compound  space group  case  theory  remark  result
Pd$_6$Ni$_2$AgSn$_3$ intermetallic  C2/m  -  SevenNet-l3i5 (machine-learned potential)  -  bulk modulus K 143 GPa
strontium orthogermanate  P2$_1$/c  Se on the O site (SeO) (site 1 of 4), 1 out of 16  GGA-PBEsol  -  substitution energy 3.43 eV
Hf4Zr3C2N5  I4mm  -  SCAN+rVV10  doubtful: it includes the strain energy of another functional's geometry  enthalpy of formation -1.81 eV atom⁻¹
TaMoS3Se  R3m  Br substituting for Se, 1 in 4  r2SCAN+D3(BJ)  -  cell parameter a 3.283 Å; cell length c 36.36 Å; ⟨d$_{NN}$⟩ (dopant site, 3-fold coordination) 2.596 Å; volumetric strain based on volume per atom -1.224 %
anti-ReO3 cuprous nitride  -  Ti on the Cu site (TiCu), 1 out of 24  PBEsol+DMFT  -  largest persistent d-electron local moment in the paramagnet 1.048 μB; max. instantaneous d moment 1.618 μB
Pb$_2$HgS$_2$I$_2$ (010) surface  C2/m  6.6 Å thick film  GGA-PBEsol  -  surface energy 0.30 J/m²
tungsten molybdenum nitride WMo$_5$N$_6$  R32  -  LDA  -  N(E) within ~0.4 eV of E$_F$ 0.557 states/eV per atom
ZrMoSe$_3$Te  P3m1  -  SCAN+rVV10  -  N(E) within ~0.4 eV of E$_F$ 0.375 states/eV per atom
SrPd4Si2  P42/mnm  (001) surface, 7.5 Å film  r2SCAN+SOC  -  N(E) within ~0.2 eV of E$_F$ 0.419 states/eV per atom
In3SbTe6  P21/m  I substituting for Te (site 1 of 6), 1 in 24  SCAN+rVV10  -  calculated occupied-unoccupied gap 0.000 eV
rubidium magnesium antimonide RbMgSb  P4/nmm  (100) surface plane, 21.8 Å thick film  r²SCAN  -  EA 2.14 eV
Sc7NiI12  R-3  neutral I interstitial, 40-atom cell, from the pure elements  HSE  doubtful: it includes the strain energy of another functional's geometry  ΔE$_f$ 0.87 eV
CaRuCuSi2  I-4m2  -  N12  doubtful: it includes the strain energy of another functional's geometry  enthalpy of formation -0.53 eV atom⁻¹
Ba3Ti2MnO9  P-3m1  neutral O vacancy (next to 1 Mn and 1 Ti), 30-atom cell  r²SCAN  -  average outward displacement of the defect's nearest neighbors 0.210 Å; maximum displacement of a host atom from its unrelaxed position 0.292 Å
ordered HgS$_{0.1}$Se$_{0.1}$Te$_{0.8}$  P1  Sb on the Te site (SbTe) (site 7 of 8), 1 out of 16  HSE  -  calculated occupied-unoccupied gap 0.000 eV
K2RbH2F  #139  (001) slab, 8.4 Å thick film  r²SCAN  -  EA 0.46 eV
Zr$_2$IrCo intermetallic  Cmcm  -  GGA-PBEsol  -  bulk modulus K 179 GPa
MgZrAl intermetallic  P$\bar{6}$2m  -  WC  -  N(E) within ~0.2 eV of E$_F$ 0.544 states/eV per atom
Cu2HgSnSeS3  Cm  -  r²SCAN  -  enthalpy of formation -0.37 eV atom⁻¹
half-Heusler TiRhSb (110) surface  -  6.4 Å thick film  r²SCAN  -  nearest-neighbor distance averaged over all atoms 2.561 Å; slab thickness d between the centres of the outermost atoms 4.725 Å; minimum distance between any two atoms 2.449 Å
SrMgSe2  R-3m  (11-20) surface, 10.3 Å film  HISS  -  calculated direct band gap 2.714 eV
AgNiO2  -  (100) film, about 10 Å thick (on the ordered crystal's own axes), with S for the outermost O  r²SCAN  doubtful  EA 5.15 eV
LaRhGa intermetallic  P$\bar{6}$2m  (10$\bar{1}$0) surface plane, 12.3 Å thick film  r²SCAN  -  nearest-neighbor distance averaged over all atoms 2.726 Å; slab thickness d between the centres of the outermost atoms 11.20 Å; minimum distance between any two atoms 2.583 Å
LiSrBi intermetallic  P4/nmm  (100) surface plane, 12.0 Å thick film  PET-OMAD-S (machine-learned potential)  -  surface energy 0.70 J/m²
Y2AgAl8  P4/mmm  neutral Ag-on-Al antisite (site 3 of 3), 33-atom cell, from the pure elements  mBEEF  doubtful: it includes the strain energy of another functional's geometry  ΔE$_f$ -0.37 eV
HfSrB2C2  #164  neutral V_Hf defect, 24-atom supercell  r²SCAN  -  N(E) within ~0.4 eV of E$_F$ 0.181 states/eV per atom
La$_3$RhPt$_2$In$_3$ intermetallic  P31m  neutral native In interstitial ($\mathrm{In_{i}}$), vs. pure elements, 27 atoms/cell  AM05  doubtful: it includes the strain energy of another functional's geometry  ΔE$_f$ 1.75 eV
α″-Fe$_8$N (101) surface  -  4.1 Å thick film  PBEsol+DMFT  -  largest persistent d-electron local moment in the paramagnet 2.586 μB; max. instantaneous d moment 2.795 μB
RhTeBr  C2/m  sheet, 3 layers  HSE06+D3  -  nearest-neighbor distance averaged over all atoms 2.583 Å; thickness t measured between outermost atomic centres 14.98 Å; mean spacing of neighbouring layers 6.031 Å
K2YSbS4  P2/m  neutral K vacancy (site 1 of 2), 32-atom cell  r2SCAN+D3(BJ)  -  calculated largest energy gap near the Fermi level 1.815 eV; calculated occupied-unoccupied gap 0.000 eV
Rb2NbBr2I4  C2/m  -  r²SCAN  doubtful: a missing or small moment may come from starting with too little spin, or none  N(E) within ~0.2 eV of E$_F$ 1.001 states/eV per atom
ScHfZr$_2$ intermetallic  P4/mmm  neutral Zr antisite on the Hf site (ZrHf), 32-atom supercell  vdW-DF-cx  -  N(E) within ~0.4 eV of E$_F$ 1.454 states/eV per atom